We ran LDA on NaLaO2 in R-3m and found that its calculated lowest direct bandgap is 4.045 eV.

We ran PET-MAD-S 1.6 (machine-learned potential) on tetragonal YPt2InBi in P4/nmm, #129 (remark: doubtful: it relaxed to a cell whose proportions differ from the given one's by over 8%; without LO-TO splitting) and found that its highest phonon wavenumber at q = 0 (without LO–TO splitting) is 207 cm^-1.